Simulation summary

Compound & System & Functional & Remark & Lower limit of lg(r_TiN(100)/r_SiO2) at 400 °C & Upper-bound log10 uptake-rate ratio TiN(100)/SiO2 at 400 °C \\
\hline
TiN(100) (bare) versus OH-terminated a-SiO2 at 4.1 per nm² & initial uptake of MoCl5 after the inhibitor pyridine (100 Pa; a layer with a one-molecule gap in each cell wherever it stays), precursor pressure at the surface 10 Pa & transition-state theory on rev-vdW-DF2//r²SCAN+rVV10 (no better than guessing on published processes) & this method missed its lab check on sticking probabilities; first steps on ideal surfaces, not a film's selectivity; one patch of a glass that a learned potential made; the limits are for a further step that takes 1 s or no time; the slab has a lower form; this approach missed its lab check on selectivity; uptake on SiO2 may be too low; uptake on TiN(100) may be too high & -7.2 & 2.5 \\